{"formula": "Co₂SbTe", "sg": "P6̄m2", "xc": "r2SCAN+rVV10", "volume [Å³/atom]": 18}
{"formula": "2H-AlAuO₂", "sg": "P6₃/mmc", "xc": "r2SCAN+U+rVV10", "net moment [μB/atom]": 0.0}
{"formula": "ZnCdMg₂O₄", "sg": "I4̄2m", "xc": "DD-RSH-CAM with spin-orbit coupling", "calculated band gap [eV]": 4.6}
{"formula": "NbHf₂C₂", "sg": "C2/c", "case": "isolated Cu solute atom", "xc": "r2SCAN", "heat of solution of Cu [eV]": 2.69, "heat of solution of Cu at saturation [eV]": 2.78, "change of volume by one atom of Cu [Å³]": 9.1, "excess of the heat at saturation over that from the element [eV]": 0.09}
{"formula": "ordered Sr₀.₈Ca₀.₂O", "sg": "C2/m", "xc": "an optimally tuned hybrid (PBE-based, with a spin-orbit correction)", "calculated excess of the least direct gap over the band gap, by the optimally tuned hybrid [eV]": 0.13}
{"formula": "TiSnO4", "sg": "P-421m", "xc": "r2SCAN", "energy of formation [eV/atom]": -2.6}
{"formula": "Zn₃TeS₂", "sg": "Cmc2₁", "xc": "HSE06", "calculated band gap [eV]": 3.0}
{"formula": "Ho2InSe", "sg": "Cmcm", "xc": "r2SCAN", "volume [Å³/atom]": 25}